## tetragonal Au1 C2 Rb1 (P4/mmm), neutral copper at an interstitial site, 32-atom cell
HSE06 results
calculated largest spacing between adjacent energy levels near the Fermi level: 2.438 eV
calculated energy of the lowest unoccupied state relative to the highest occupied state: 0.000 eV

## Ga1 Mn1 Sn1, (001) thin film, about 12 Å thick, with In for the outermost Sn
r²SCAN results
E_vac − EF: 4.40 eV

## tetragonal Rh1 Ru3 Y4 (P4/mmm), neutral rhodium antisite on the ruthenium site (site 1 of 3), 32-atom cell, from the pure elements
HSE06 results
remark: doubtful: it includes the strain energy of another functional's geometry
energy of formation: -1.37 eV

## triclinic Al8 Ga2 V1 (P-1), (001) surface plane, 13.9 Å film
PET-OMAD-S (machine-learned potential) results
surface energy: 0.88 J/m^2

## PdNi4In (F-43m), Al substituting for In, 1 in 4
r²SCAN results
average DOS within approximately ±0.4 eV of the Fermi level: 1.040 states/eV per atom

## CrPd8 (I4/mmm)
HSE03 results
remark: not the ground state
net magnetization: 0.20 Bohr magnetons per atom

## monoclinic Ga1 La2 Pt1 (P2_1/m), (010) surface plane, 13.0 Å film
SG4 results
remark: doubtful: it includes the strain energy of another functional's geometry
surface energy: 1.04 J/m^2

## Ta4IrCo (P4/mcc)
PET-OMat-S (machine-learned potential) results
volume per atom: 16.6 A^3/atom

## orthorhombic Ag3 Au1 Mg1 (Cmcm), (001) surface plane, 8.1 Å film
HSE06 results
E_vac − EF: 4.07 eV

## monoclinic As1 Be1 Ge1 P1 (Cc), antimony dopant on a phosphorus site, 1 in 8
DD-RSH-CAM results
calculated largest spacing between adjacent energy levels near the Fermi level: 1.295 eV
calculated energy of the lowest unoccupied state relative to the highest occupied state: 1.295 eV

## tetragonal Cr1 Mn1 Si2 Y1 (I-4m2), neutral yttrium antisite on the chromium site, 25-atom cell
PBEsol results
average DOS within approximately ±0.4 eV of the Fermi level: 0.833 states/eV per atom
spin polarization around the Fermi energy: -18.02 %
total spin magnetic moment of the cell: 1.348 μ_B
largest local magnetic moment (spin contribution): 2.041 μ_B

## rock-salt GaN (Fm-3m), (110) surface, 7.5 Å film
WC results
remark: doubtful: it includes the strain energy of another functional's geometry
surface energy: 2.00 J/m^2